Calculated properties

1. Sr5SnS6 (C2/m): DFT (r2SCAN) ΔEf -2.11 eV atom⁻¹
2. CaAlSiN3 (P21): hybrid DFT (HSE06) length of lattice vector a 5.645 Å, cell length b 5.035 Å, unit-cell parameter c 5.662 Å
3. Cs2VF2Br4 (I4/mmm): DFT (r2SCAN) volume 33.2 Å^3/atom
4. Sb4O5Br2 (P2_1/c), substitutional Pb on the Sb site (4-fold site), x_Pb = 12.5%: DFT (r2SCAN) average nearest-neighbor distance at the 4-coordinate dopant site 2.630 Å, volume change per atom 0.857 %
5. Co3PtPd(11-20) (R3m), thickness t = 5.3 Å: optPBE-vdW work function φ 4.87 eV
6. Ta2Pt9Ag (P4/mmm), neutral Pt vacancy (site 1 of 4), 24-atom cell: hybrid DFT (HSE06) D(E) averaged from about 0.4 eV below to about 0.4 eV above EF 0.349 states/eV per atom
7. pyrite-type ZnO2(110), thickness t = 6.9 Å: mTASK VBM depth below vacuum 5.38 eV
8. Sc4Pt2PdAg (R-3m), neutral Sc on the Pt site, simulation box of 32 atoms: hybrid DFT (HSE06) D(E) averaged from about 0.4 eV below to about 0.4 eV above EF 0.529 states/eV per atom
9. BaSrBiAt(11-20) (R3m), thickness t = 7.5 Å: rMS-RPBEl (remark: doubtful: it includes the strain energy of another functional's geometry) surface energy 0.43 J m-2
10. NiCo2Se4 (I4_1/amd), substitutional S on the Se site, 1/16 substitution: hybrid DFT (HSE06) D(E) averaged from about 0.4 eV below to about 0.4 eV above EF 0.380 states/eV per atom
11. Co5Ge (Cmmm), neutral Co vacancy defect (site 1 of 3), supercell size: 36 atoms, chemical potential limit: Co-rich: hybrid DFT (HSE06) (remark: doubtful: it includes the strain energy of another functional's geometry) formation energy 1.19 eV
12. Zr3Ta4C7 (C2/m): DFT (r2SCAN) D(E) averaged from about 0.4 eV below to about 0.4 eV above EF 0.253 states/eV per atom